NaBaV<sub>2</sub>O<sub>5</sub> (P4/mmm) | r²SCAN | ρ: 5.18 g/cm^3 | decomposition energy ΔE<sub>d</sub> (compound minus competing phases): 186 meV atom⁻¹ | cohesive energy per atom: 5.53 eV per atom | Fermi-level density of states: 0.23 per eV per atom
AlSbO<sub>3</sub>S (Cmcm) | r2SCAN+rVV10 | ρ: 4.07 g/cm^3 | decomposition energy ΔE<sub>d</sub> (compound minus competing phases): 245 meV atom⁻¹ | cohesive energy per atom: 4.83 eV per atom | Fermi-level density of states: 0.15 per eV per atom